| Compound | Space group | System | Method | Remark | Result |
|---|---|---|---|---|---|
| IrTaTe4 | P21/m | - | r2SCAN+rVV10 | - | computed Eg 0.00 eV |
| Sr6PdPt | R-3 | - | r2SCAN | - | computed Eg 0.00 eV |
| rocksalt HfN | - | - | r2SCAN | - | r2SCAN logarithmically averaged phonon energy ħω_log 22.3 meV; clean-limit London penetration depth (r2SCAN) 30 nm; r2SCAN superconducting coherence length in the clean limit 57 nm; relative spread of the superconducting gap Δk across the Fermi surface in r2SCAN 51 %; electron–phonon coupling constant times mean square phonon energy in r2SCAN 1196 meV² |
| BaCaCdBiAs | Cmc21 | - | r2SCAN with spin-orbit coupling | - | CBM Rashba splitting parameter calculated with r²SCAN 2.44 eV Å; r²SCAN single-axis weight of the spin polarisation at the bottom of the conduction band 98 %; overall proportion of CBM spin polarization along one axis from r2SCAN 96 %; valley splitting energy at the top of the valence band with the r2SCAN meta-GGA 0.000 meV |
| Na2PdSb2 | Cmcm | - | r2SCAN+rVV10 | - | ΔEf -0.45 eV per atom |
| Sr3Nb2O7 | I4/mmm | - | r2SCAN+rVV10, from the Fermi surface | - | average plasma frequency 3.51 eV |
| Be2VO3F3 | C2 | - | r2SCAN | - | high-frequency dielectric constant 2.59; lowest optical phonon frequency at Γ 34 cm^-1; top of the phonon spectrum at Γ with the LO–TO correction applied 1104 cm^-1 |
| BeCN2 | P1 | - | r2SCAN+rVV10 | - | average volume per atom 8.8 Å³ per atom |
| LiNi2Al5 | I4/mmm | - | r2SCAN | - | computed Eg 0.00 eV |
| Dy2Ge2O7 | P21/c | spin polarisation off | r2SCAN | - | ΔEf -2.81 eV per atom |
| PtSnSe | Pca21 | - | r2SCAN | - | electron DOS mass 0.44 m_e; effective electron mass mn* in the direction of lowest mass 0.14 m_e; maximum directional electron effective mass 0.24 m_e; vertical energy gap from the conduction band edge to the next band up 0.63 eV; valence-band DOS effective mass 1.18 m_e; lowest hole effective mass in any crystal direction 0.24 m_e |
| CaRh2Si2 | I4/mmm | - | r2SCAN, for the best-conducting or the mean polarisation | above a zero of ε1 at 2.49 eV that is too damped to count | lowest plasmon energy (best-conducting or mean polarization) 15.46 eV |